Computed values

| compound | space group | system | functional | result |
|---|---|---|---|---|
| Ba8ZnGa2 | P-1, triclinic | - | N12 | density of states N(E) averaged over approximately E_F ± 0.4 eV 1.098 states/eV per atom |
| Fe7Ni | I4/mmm, tetragonal | neutral vacancy on the Ni sublattice, 32-atom host supercell, Fe-rich regime | r2SCAN+rVV10 | defect formation enthalpy ΔH_f 2.22 eV |